Simulation summary

Within DFT-r2SCAN, a zinc-blende gallium(III) arsenide(110) slab (No. 216) (t_film = 6.0 Å) is found to have an EA of 4.77 eV. In experiments on the (110) surface of GaAs (F-43m), the electron affinity is 4.07 eV (single crystal, (110) face, photoelectric threshold minus gap).

I4 La3 O4 Y1 (No. 107) was studied in PBE+D3(BJ), where its incompressibility equals 33 GPa.

A neutral vacancy on the lithium sublattice (VLi) in Li1 Pd1 (No. 187) (36-atom supercell) was studied in rSCAN, where its N(E) within ~0.4 eV of EF equals 0.296 states/eV per atom.

Within DFT (LDA), a neutral Te vacancy (site 6 of 6) in SnGe2Sb2Te6 (Cm) (33-atom cell) is found to have a N(E) within ~0.4 eV of EF of 0.337 states/eV per atom.

Within DFT-PBEsol, an Ag1 K1 S4 Sb2(100) slab (No. 5) (t_film = 6.8 Å) is found to have an EA of 3.28 eV.

an Al5 In1 P6(010) slab (No. 8) (t_film = 5.9 Å) was studied in DFT-HSE06, where its calculated minimum direct band gap equals 1.154 eV.

Within rev-vdW-DF2, an Al1 B1 N2(112̄0) slab (No. 160) (t_film = 7.2 Å) is found to have an EA of 3.16 eV.

Sb1 Sc1 Se2 Te1 (No. 160) was studied in SCAN (remark: doubtful), where its CBM effective mass equals 0.51 m_e.

As3 Nb2 P1 (No. 12) was studied in MACE-MPA-0 (machine-learned potential), where its Voigt–Reuss–Hill shear modulus equals 74.28 GPa and its Hill-averaged Young's modulus equals 191.3 GPa.

Within r2SCAN+rVV10, Cu5 Ni2 (No. 12) (remark: doubtful: it includes the strain energy of another functional's geometry) is found to have a heat of formation of 0.03 eV per atom.

Ca1 Ge2 Mn2 (No. 139) was studied in DFT-r2SCAN, where its calculated E_gap equals 0.00 eV.

Within PET-OMat-S (machine-learned potential), a neutral C vacancy (site 2 of 2) in Zr5Al2C3 (C2/m) (30-atom cell, from the pure elements) is found to have an E_form of 2.85 eV.

Within vdW-DF2, a sheet of 1T-HfS2 (P-3m1) (1 layer) is found to have a cleavage energy Ecl of 0.29 J/m².

Within DFT-PBEsol, a Ge2 Ni1 Ru1(001) slab (No. 4) (t_film = 9.5 Å) is found to have a work function Φ of 4.57 eV.

Within DFT-r2SCAN, a Pb1 Ti3(0001) slab (No. 194) (t_film = 4.7 Å) is found to have a nearest-neighbor distance averaged over all atoms of 2.780 Å, a height difference between the highest and lowest nuclei in the film of 3.240 Å and a minimum nearest-neighbour distance of 2.692 Å.

a B1 O4 Ta1(110) slab (No. 141) (t_film = 8.8 Å) was studied in HSE06@PBE, where its EA equals 3.91 eV.

The neutral oxygen self-interstitial (Oᵢ) in CrOCl (chromium(III) oxide chloride) (No. 59) (24-site supercell, all Δμ = 0 relative to the elemental phases) was studied in DFT-r2SCAN (remark: doubtful: it includes the strain energy of another functional's geometry), where its E_form equals 0.70 eV.

Within DFT-PBEsol, a Mn1 N2 Na2(112̄0) slab (No. 164) (t_film = 8.9 Å) is found to have a work function Φ of 2.04 eV.

The (11-20) surface of Al2PAs (R3m) (4.0 Å film) was studied in DFT-PBE, where its surface formation energy equals 0.62 J/m².

Within PET-MAD-S 1.6+D3(BJ) (machine-learned potential), Hf3Zr2S10 (C2/m) (remark: without LO-TO splitting) is found to have a highest optical phonon frequency at Γ of 339 cm^-1.

Within rev-vdW-DF2, a neutral vacancy on the carbon sublattice (VC) in B2 C2 Y1 (No. 127) (40-atom supercell) is found to have a N(E) within ~0.4 eV of EF of 0.178 states/eV per atom.

Within PW91, a D03 triiron silicide(110) slab (t_film = 7.9 Å) is found to have a N(E) within ~0.2 eV of EF of 0.929 states/eV per atom, a spin polarization near the Fermi level of -34.08 % and a largest atomic spin magnetic moment of 2.634 μ_B.

1T-palladium ditelluride was studied in DFT-PBEsol, where its N(E) within ~0.2 eV of EF equals 0.479 states/eV per atom.

A neutral vacancy on the silver sublattice (VAg) (next to 6 Ag, 2 Au and 4 Pd) in Ag2 Au1 Pd1 (No. 25) (32-site supercell, all Δμ = 0 relative to the elemental phases) was studied in DFT-PBEsol, where its E_form equals 1.09 eV.

Ag1 Mg1 Y1 (No. 157) was studied in r2SCAN+D3(BJ)-ATM, where its N(E) within ~0.4 eV of EF equals 0.798 states/eV per atom.

Within DFT (LDA), EuGe2-type calcium disilicide is found to have a N(E) within ~0.2 eV of EF of 0.204 states/eV per atom and an average Fermi velocity of 6.509 10⁵ m/s.

an In1 Pb4 Te5(100) slab (No. 139) (t_film = 9.0 Å) was studied in AM05, where its ionization energy equals 3.88 eV.

Within PET-OMAD-S (machine-learned potential), a Br1 Cl1 Na2(110) slab (No. 123) (t_film = 14.4 Å) is found to have a surface formation energy of 0.14 J/m².

Within PET-OMAD-S (machine-learned potential), a sheet of Bi4Sb2TeS8 is found to have a mixing energy relative to isostructural Bi₄Sb₂Te₉ and Bi₄Sb₂S₉ sheets of 29.20 meV atom⁻¹.

Within DFT (LDA), Ge3 S1 Se1 Te1 (No. 156) (remark: doubtful: it includes the strain energy of another functional's geometry) is found to have a heat of formation of -0.21 eV per atom.

a C1 Hf4 N1(010) slab (No. 65) (t_film = 7.6 Å) was studied in PET-OMat-S (machine-learned potential), where its surface formation energy equals 1.75 J/m².

Within DFT-PBE, a hcp lutecium(0001) slab (t_film = 10.9 Å) is found to have a surface formation energy of 1.14 J/m².